Computed values

Q: What does PBEsol give for a perovskite (CaTiO3)_8 cell with Bi occupying 1 and Na occupying 1 of the Ca positions (lowest-energy configuration found, zero stress, space group Pm, pseudocubic axes with a ≤ b ≤ c) (remark: not checked against measurements; the perovskite cell's tilts and polarity may come from its cation order; includes local shifts around the defects)?
A: The site-averaged Ti polar displacement δa is 0.000 Å, the mean Ti polar displacement ⟨ub⟩ is 0.029 Å and the polar displacement parallel to c averaged over titanium sites is 0.068 Å.

Q: What does PBEsol give for perovskite CaTiO3 with 1 In for Ti and 1 Ta for Ti in 8 formula units (lowest arrangement found, stress-free, space group P1, pseudocubic axes a ≤ b ≤ c) (remark: not checked against measurements; includes local shifts around the defects)?
A: The site-averaged Ti polar displacement δa is 0.023 Å, the mean Ti polar displacement ⟨ub⟩ is 0.046 Å and the polar displacement parallel to c averaged over titanium sites is 0.077 Å.

Task: estimate the LDA result for perovskite CaTiO3 doped with Bi and K on the Ca site (1 and 1 per 8 formula units, respectively) (lowest-energy configuration found, zero stress, space group Pm, pseudocubic axes with a ≤ b ≤ c) (remark: not checked against measurements; the perovskite cell's tilts and polarity may come from its cation order; functionals give different space groups; includes local shifts around the defects).
Answer: site-averaged Ti polar displacement δa 0.000 Å, mean Ti polar displacement ⟨ub⟩ 0.057 Å and polar displacement parallel to c averaged over titanium sites 0.154 Å

Q: What does PBEsol give for rutile TiO2 with 1 Sc for Ti and 1 interstitial Li in 16 formula units (lowest arrangement found, stress-free, space group P1, the ideal rutile cell's axes a ≤ b) (remark: not checked against measurements; the rutile cell can't hold a distortion that may lower it; undoped rutile TiO2 comes out much too soft; includes local shifts around the defects)?
A: The site-averaged Ti polar displacement δa is 0.006 Å, the mean Ti polar displacement ⟨ub⟩ is 0.019 Å and the polar displacement parallel to c averaged over titanium sites is 0.019 Å.

Q: What does PBEsol give for Ruddlesden-Popper Sr5Ti4O13 with 1 Ba for Sr in 2 formula units (stress-free, space group P1, the ideal Ruddlesden-Popper cell's axes a ≤ b) (remark: not checked against measurements; functionals disagree on whether it's polar; includes local shifts around the defects)?
A: The site-averaged Ti polar displacement δa is 0.024 Å, the mean Ti polar displacement ⟨ub⟩ is 0.026 Å and the polar displacement parallel to c averaged over titanium sites is 0.002 Å.

Task: estimate the LDA result for Ruddlesden-Popper-type Sr5Ti4O13 with zirconium substituting for 2 of the titanium atoms in 2 formula units (lowest arrangement found, stress-free, space group Cc, the ideal Ruddlesden-Popper cell's axes a ≤ b) (remark: not checked against measurements; includes local shifts around the defects).
Answer: site-averaged Ti polar displacement δa 0.018 Å, mean Ti polar displacement ⟨ub⟩ 0.018 Å and polar displacement parallel to c averaged over titanium sites 0.009 Å

Q: What does PBEsol give for a rutile-based superlattice of TiO2 and ZrO2 layered parallel to the (101) plane (repeated bilayer of 1 and 3 cation planes, free of stress, Pc, expressed in the ideal rutile basis) (remark: not checked against measurements; undoped rutile TiO2 comes out much too soft)?
A: The site-averaged Ti polar displacement δa is 0.160 Å, the mean Ti polar displacement ⟨ub⟩ is 0.000 Å and the polar displacement parallel to c averaged over titanium sites is 0.079 Å.

Task: estimate the r2SCAN+rVV10 result for anatase TiO2 with 1 Bi for Ti and 1 F for O in 16 formula units (lowest arrangement found, stress-free, space group P1, the ideal anatase cell's axes a ≤ b) (remark: not checked against measurements; functionals give different space groups; includes local shifts around the defects).
Answer: site-averaged Ti polar displacement δa 0.004 Å, mean Ti polar displacement ⟨ub⟩ 0.009 Å and polar displacement parallel to c averaged over titanium sites 0.026 Å